According to hybrid DFT (HSE06), LiTiSCl3 [P-31m] (carriers: electrons) has an effective mass m* of electrons along the axis of smallest mass from the HSE06 hybrid functional of 0.63 m_0, an assured DOS mass m_d* for electrons from HSE06 of 3.02 m_0, a N_v*K* (electrons, HSE06) of 5.7, an assured Fermi surface complexity factor for electrons from HSE06 of 5.7, a minimum same-k energy spacing from the lowest conduction band to the next near the conduction band minimum in HSE06 of 0.09 eV and a HSE06 minimum same-k energy spacing from the lowest conduction band to the next near the conduction band minimum (up to 5 eV) of 0.09 eV. According to hybrid DFT (HSE06), TlBiTe2 [R-3m] (carriers: electrons) has an effective mass m* of electrons along the axis of smallest mass from the HSE06 hybrid functional of 0.11 m_0, a largest principal electron effective mass (HSE06) of 0.36 m_0, an assured DOS mass m_d* for electrons from HSE06 of 0.19 m_0, a N_v*K* (electrons, HSE06) of 1.7, an assured Fermi surface complexity factor for electrons from HSE06 of 1.4 and a minimum same-k energy spacing from the lowest conduction band to the next near the conduction band minimum in HSE06 of 1.27 eV.